{"compound": "C–H bond cleavage in chemisorbed CH, leaving C and H adatoms on Ir(100)", "method": "rev-vdW-DF2", "TS C···H distance (bond cleavage) [Å]": 1.46, "imaginary frequency of the transition state (magnitude, rigid slab) [cm⁻¹]": 961, "net Bader charge on the adsorbate in the activated complex [e]": -0.49, "ZPE difference between transition state and initial state [eV]": -0.14}
{"compound": "Sb-substituted Si dangling bond back-bonded to two C and one N near the interface between nitrided SiO₂ and 4H-SiC(11-20)", "system": "0.7 Å from interface 1, 4H-SiC side", "method": "TASK", "remark": "one site in one model; shallow levels aren't counted", "stable charge state across the 4H-SiC band gap [e]": 0.00}
{"compound": "m-HfO₂", "system": "defect pair of Ti at the Hf position and a F interstitial defect, charge -2, spin 1/2, about C1 symmetry, nucleus: Hf with 7 O at 2.04 to 2.25 Å, 3.47 Å from the atom with the most spin", "method": "hybrid DFT (HSE06)", "Voronoi spin population of the atom [electrons]": 0.001, "d contribution to the site's PAW-sphere spin magnetisation [electrons]": 0.001}
{"compound": "RhSi", "space_group": "Pnma", "system": "Y diffusion by exchange with a vacancy, replacing rhodium, paired with a rhodium vacancy, b the shortest and c the longest axis", "method": "optB86b-vdW on r2SCAN geometries", "remark": "not checked against measurements; may not be converged with the cell's size; the host rearranges differently round the pair and the lone vacancy", "solute–vacancy binding energy (positive = attractive) [eV]": 1.40}
{"compound": "a-InGaZnO₄ at a low density of 4.75 g/cm³", "system": "O atom (bonded to 1 In, 1 Ga and 1 Zn; 3.15 Å from the defect) at an O vacancy holding one H (charge +1; as H on metal; the missing O was bonded to 2 In and 1 Ga; nearest metals Ga at 1.7 Å, In at 2.2 Å, In at 2.3 Å, Ga at 3.0 Å and Zn at 3.1 Å)", "method": "DFT (r2SCAN)", "remark": "not checked against measurements; a learned potential made the glass; without the cell's charged background, about 0.2 eV higher per unit of positive charge; with the core hole its sign may differ", "initial-state chemical shift of the O 1s binding energy from its mean in the defect-free film [eV]": -0.05, "initial-state oxygen 1s core-electron binding energy minus that of the same atom without the defect [eV]": -0.24}
{"compound": "NbC", "space_group": "Fm-3m", "system": "Cr diffusion by exchange with a vacancy, occupying the Nb lattice site, associated with a missing Nb atom", "method": "DFT (r2SCAN)", "remark": "this method missed its lab check", "activation energy of diffusion at a fixed vacancy concentration [eV]": 4.58}
{"compound": "gas-phase protolysis SiCl(CH3)3 + CH3C(O)OH → Si(CH3)3(OC(CH3)(O)) + HCl", "method": "transition-state theory with Eckart tunneling on CCSD(T)//ωB97X-D3(BJ)", "remark": "the same calculation in ωB97M-V missed its lab check on rates", "log10 k_HPL at 100 °C (k in cm³/molecule/s)": -28.8, "log10 k_HPL at 200 °C (k in cm³/molecule/s)": -25.9, "log10 k_HPL at 300 °C (k in cm³/molecule/s)": -24.1, "log10 k_HPL at 400 °C (k in cm³/molecule/s)": -22.8}
{"compound": "Ru-for-Ni substitution at the (011) twin interface in MnP-type NiSi", "system": "one segregated atom for every 0.66 nm² of boundary", "method": "DFT (r2SCAN)", "remark": "not checked against measurements", "segregation energy at the most stable site, relative to a substitutional site in bulk NiSi (negative = favorable segregation) [eV]": -0.07}